DFT results

## Ag2GeS3 (#36)
SCAN results
energy at which optical absorption first reaches 10 per micrometre: 1.938 eV
reflectance R at λ = 589 nm: 25.07 %
real part of the complex refractive index at 589 nm: 2.876
imaginary part of the refractive index at 589 nm: 0.574
real part of the complex refractive index at 193 nm: 2.111
imaginary part of the refractive index at 193 nm: 1.508

## antimony oxysulfide (#36)
r2SCAN meta-GGA results
energy at which optical absorption first reaches 10 per micrometre: 1.977 eV
reflectance R at λ = 589 nm: 39.76 %
real part of the complex refractive index at 589 nm: 4.246
imaginary part of the refractive index at 589 nm: 0.820
real part of the complex refractive index at 193 nm: 1.305
imaginary part of the refractive index at 193 nm: 1.891
expt.: Sb2OS2 (kermesite, P-1): refractive index = 2.75 (at 589 nm, anisotropic crystal)

## SnAlAgSe4 (#74)
r2SCAN meta-GGA results
energy at which optical absorption first reaches 10 per micrometre: 2.277 eV
reflectance R at λ = 589 nm: 26.68 %
real part of the complex refractive index at 589 nm: 3.076
imaginary part of the refractive index at 589 nm: 0.410
real part of the complex refractive index at 193 nm: 1.932
imaginary part of the refractive index at 193 nm: 2.223

## LiCsGeF6 (#5)
TASK results
energy at which optical absorption first reaches 10 per micrometre: 9.753 eV
reflectance R at λ = 589 nm: 2.081 %
real part of the complex refractive index at 589 nm: 1.337
imaginary part of the refractive index at 589 nm: 0.000
real part of the complex refractive index at 193 nm: 1.387
imaginary part of the refractive index at 193 nm: 0.000

## PbSn2Ge2STe4 (#1)
HSE06 hybrid DFT results
energy at which optical absorption first reaches 10 per micrometre: 1.351 eV
reflectance R at λ = 589 nm: 58.55 %
real part of the complex refractive index at 589 nm: 5.198
imaginary part of the refractive index at 589 nm: 3.428
real part of the complex refractive index at 193 nm: 1.169
imaginary part of the refractive index at 193 nm: 1.784

## Au2Tl2Th2Se5S (#38)
DFT (PBEsol) results
energy at which optical absorption first reaches 10 per micrometre: 2.137 eV
reflectance R at λ = 589 nm: 38.71 %
real part of the complex refractive index at 589 nm: 4.250
imaginary part of the refractive index at 589 nm: 0.415
real part of the complex refractive index at 193 nm: 1.810
imaginary part of the refractive index at 193 nm: 1.882

## Fe2Si8As3P5 (#1)
HLE16 results
energy at which optical absorption first reaches 10 per micrometre: 1.804 eV
reflectance R at λ = 589 nm: 45.65 %
real part of the complex refractive index at 589 nm: 4.934
imaginary part of the refractive index at 589 nm: 1.048
real part of the complex refractive index at 193 nm: 1.462
imaginary part of the refractive index at 193 nm: 2.989

## corundum-type indium oxide (#167)
TPSS results
energy at which optical absorption first reaches 10 per micrometre: 2.927 eV
reflectance R at λ = 589 nm: 16.61 %
real part of the complex refractive index at 589 nm: 2.352
imaginary part of the refractive index at 589 nm: 0.214
real part of the complex refractive index at 193 nm: 2.087
imaginary part of the refractive index at 193 nm: 0.958
expt.: In2O3 (Ia-3): refractive index = 1.95 (at 1250 nm)

## Be4Si4SbNAs6 (#1)
r2SCAN+D3(BJ) results
energy at which optical absorption first reaches 10 per micrometre: 2.663 eV
reflectance R at λ = 589 nm: 32.63 %
real part of the complex refractive index at 589 nm: 3.651
imaginary part of the refractive index at 589 nm: 0.213
real part of the complex refractive index at 193 nm: 1.767
imaginary part of the refractive index at 193 nm: 2.746

## SnZn2Se4 (#111)
PBEsol+D3 results
energy at which optical absorption first reaches 10 per micrometre: 1.893 eV
reflectance R at λ = 589 nm: 28.46 %
real part of the complex refractive index at 589 nm: 3.160
imaginary part of the refractive index at 589 nm: 0.601
real part of the complex refractive index at 193 nm: 1.958
imaginary part of the refractive index at 193 nm: 2.266

## Hg2Zn2Cd2S3Se3 (#8)
v2-sregTM results
energy at which optical absorption first reaches 10 per micrometre: 2.307 eV
reflectance R at λ = 589 nm: 24.51 %
real part of the complex refractive index at 589 nm: 2.914
imaginary part of the refractive index at 589 nm: 0.349
real part of the complex refractive index at 193 nm: 1.857
imaginary part of the refractive index at 193 nm: 1.693

## Mg4N2HF (#74)
SCAN+rVV10 results
energy at which optical absorption first reaches 10 per micrometre: 4.079 eV
reflectance R at λ = 589 nm: 13.34 %
real part of the complex refractive index at 589 nm: 2.149
imaginary part of the refractive index at 589 nm: 0.061
real part of the complex refractive index at 193 nm: 1.893
imaginary part of the refractive index at 193 nm: 1.088

## CaH4SeO6 (C2/c)
DFT (PBEsol) results
energy at which optical absorption first reaches 10 per micrometre: 4.902 eV
reflectance R at λ = 589 nm: 7.817 %
real part of the complex refractive index at 589 nm: 1.776
imaginary part of the refractive index at 589 nm: 0.000
real part of the complex refractive index at 193 nm: 1.827
imaginary part of the refractive index at 193 nm: 0.322

## MgGa2GeN4 (Amm2)
DFT (PBEsol) results
energy at which optical absorption first reaches 10 per micrometre: 3.253 eV
reflectance R at λ = 589 nm: 19.17 %
real part of the complex refractive index at 589 nm: 2.543
imaginary part of the refractive index at 589 nm: 0.177
real part of the complex refractive index at 193 nm: 2.737
imaginary part of the refractive index at 193 nm: 1.429

## SnBaS3 (#12)
HSE06 hybrid DFT results
energy at which optical absorption first reaches 10 per micrometre: 3.742 eV
reflectance R at λ = 589 nm: 15.64 %
real part of the complex refractive index at 589 nm: 2.309
imaginary part of the refractive index at 589 nm: 0.000
real part of the complex refractive index at 193 nm: 2.557
imaginary part of the refractive index at 193 nm: 1.265

## Hg2Sn4Se3Te3 (#6)
HSE06 hybrid DFT results
energy at which optical absorption first reaches 10 per micrometre: 1.448 eV
reflectance R at λ = 589 nm: 49.63 %
real part of the complex refractive index at 589 nm: 4.201
imaginary part of the refractive index at 589 nm: 2.512
real part of the complex refractive index at 193 nm: 1.317
imaginary part of the refractive index at 193 nm: 1.701

## SnBi4SiO10 (#8)
DFT (PBEsol) results
energy at which optical absorption first reaches 10 per micrometre: 3.193 eV
reflectance R at λ = 589 nm: 19.34 %
real part of the complex refractive index at 589 nm: 2.570
imaginary part of the refractive index at 589 nm: 0.001
real part of the complex refractive index at 193 nm: 2.510
imaginary part of the refractive index at 193 nm: 1.497

## MgHfTiO5 (Cmc21)
HSE06 hybrid DFT results
energy at which optical absorption first reaches 10 per micrometre: 5.368 eV
reflectance R at λ = 589 nm: 10.86 %
real part of the complex refractive index at 589 nm: 1.983
imaginary part of the refractive index at 589 nm: 0.000
real part of the complex refractive index at 193 nm: 2.006
imaginary part of the refractive index at 193 nm: 0.809

## Ca4GeTe3S2 (#1)
DFT (PBEsol) results
energy at which optical absorption first reaches 10 per micrometre: 2.507 eV
reflectance R at λ = 589 nm: 31.08 %
imaginary part of the refractive index at 589 nm: 0.070
real part of the complex refractive index at 193 nm: 1.572
imaginary part of the refractive index at 193 nm: 1.990

## NaAg3Al2B2S8 (C2)
r2SCAN meta-GGA results
energy at which optical absorption first reaches 10 per micrometre: 3.528 eV
reflectance R at λ = 589 nm: 19.12 %
real part of the complex refractive index at 589 nm: 2.554
imaginary part of the refractive index at 589 nm: 0.000
real part of the complex refractive index at 193 nm: 2.414
imaginary part of the refractive index at 193 nm: 1.438

## PbRhHfLi (#216)
EV93 results
energy at which optical absorption first reaches 10 per micrometre: 1.714 eV
reflectance R at λ = 589 nm: 57.28 %
real part of the complex refractive index at 589 nm: 6.429
imaginary part of the refractive index at 589 nm: 2.237
real part of the complex refractive index at 193 nm: 0.956
imaginary part of the refractive index at 193 nm: 2.225

## CsH2I (#59)
r2SCAN meta-GGA results
energy at which optical absorption first reaches 10 per micrometre: 5.175 eV
reflectance R at λ = 589 nm: 7.244 %
real part of the complex refractive index at 589 nm: 1.736
imaginary part of the refractive index at 589 nm: 0.000
real part of the complex refractive index at 193 nm: 1.824
imaginary part of the refractive index at 193 nm: 0.842

## SrPbBaBN3 (I4/mmm)
r2SCAN meta-GGA results
energy at which optical absorption first reaches 10 per micrometre: 1.773 eV
reflectance R at λ = 589 nm: 32.82 %
real part of the complex refractive index at 589 nm: 3.055
imaginary part of the refractive index at 589 nm: 1.321
real part of the complex refractive index at 193 nm: 1.745
imaginary part of the refractive index at 193 nm: 1.051

## Cd2HfTiO6 (R3)
DFT (PBEsol) results
energy at which optical absorption first reaches 10 per micrometre: 3.470 eV
reflectance R at λ = 589 nm: 17.85 %
real part of the complex refractive index at 589 nm: 2.463
imaginary part of the refractive index at 589 nm: 0.000
real part of the complex refractive index at 193 nm: 2.444
imaginary part of the refractive index at 193 nm: 1.290

## Rh4P4SeS3 (#146)
mBJ results
energy at which optical absorption first reaches 10 per micrometre: 2.191 eV
reflectance R at λ = 589 nm: 45.67 %
real part of the complex refractive index at 589 nm: 5.160
imaginary part of the refractive index at 589 nm: 0.213
real part of the complex refractive index at 193 nm: 1.770
imaginary part of the refractive index at 193 nm: 2.268

## 2H-silicon carbide
MGGAC results
energy at which optical absorption first reaches 10 per micrometre: 5.764 eV
reflectance R at λ = 589 nm: 18.43 %
real part of the complex refractive index at 589 nm: 2.505
imaginary part of the refractive index at 589 nm: 0.000
real part of the complex refractive index at 193 nm: 3.689
imaginary part of the refractive index at 193 nm: 0.608
expt.: refractive index = 2.6686 (2H, at 500 nm)

## Hg3BeS4 (#215)
sX-LDA results
energy at which optical absorption first reaches 10 per micrometre: 2.527 eV
reflectance R at λ = 589 nm: 24.95 %
real part of the complex refractive index at 589 nm: 2.958
imaginary part of the refractive index at 589 nm: 0.317
real part of the complex refractive index at 193 nm: 2.131
imaginary part of the refractive index at 193 nm: 1.345

## Cd2Nb2O7 (C2/m)
r2SCAN meta-GGA results
energy at which optical absorption first reaches 10 per micrometre: 4.033 eV
reflectance R at λ = 589 nm: 12.43 %
real part of the complex refractive index at 589 nm: 2.089
imaginary part of the refractive index at 589 nm: 0.000
real part of the complex refractive index at 193 nm: 2.172
imaginary part of the refractive index at 193 nm: 0.753

## NbTaBi2O8 (#3)
mBJ results
energy at which optical absorption first reaches 10 per micrometre: 3.697 eV
reflectance R at λ = 589 nm: 16.90 %
real part of the complex refractive index at 589 nm: 2.396
imaginary part of the refractive index at 589 nm: 0.000
real part of the complex refractive index at 193 nm: 2.436
imaginary part of the refractive index at 193 nm: 1.240

## Cd4ZnSe5 (#82)
DFT (PBEsol) results
energy at which optical absorption first reaches 10 per micrometre: 2.337 eV
reflectance R at λ = 589 nm: 25.32 %
real part of the complex refractive index at 589 nm: 2.972
imaginary part of the refractive index at 589 nm: 0.376
real part of the complex refractive index at 193 nm: 2.046
imaginary part of the refractive index at 193 nm: 1.619

## SnCdAg2TeS2Se (#8)
HSE06 hybrid DFT results
energy at which optical absorption first reaches 10 per micrometre: 2.523 eV
reflectance R at λ = 589 nm: 21.04 %
real part of the complex refractive index at 589 nm: 2.654
imaginary part of the refractive index at 589 nm: 0.304
real part of the complex refractive index at 193 nm: 2.355
imaginary part of the refractive index at 193 nm: 1.528

## SiC2N4 (#224)
B3PW91 results
energy at which optical absorption first reaches 10 per micrometre: 6.112 eV
reflectance R at λ = 589 nm: 5.369 %
real part of the complex refractive index at 589 nm: 1.603
imaginary part of the refractive index at 589 nm: 0.000
real part of the complex refractive index at 193 nm: 2.721
imaginary part of the refractive index at 193 nm: 0.657